Computed values

beta-N4Si3 [P6_3/m], defect pair of C incorporated on the N sublattice and Ge incorporated on the Si sublattice, charge -1, on the N site with 3 Si at 1.73 to 1.74 Å, atom: Ge with 1 C at 1.80 Å and 3 N at 1.85 Å, part of the defect by r²SCAN → ground-state partial charge on germanium from Bader analysis 2.01 e
baddeleyite (O2Zr), defect pair of Ge incorporated on the Zr sublattice and the O self-interstitial, charge 0, on the O site with 4 Zr at 2.15 to 2.27 Å, atom: Ge with 5 O at 1.82 to 1.93 Å, part of the defect by r²SCAN → ground-state partial charge on germanium from Bader analysis 2.49 e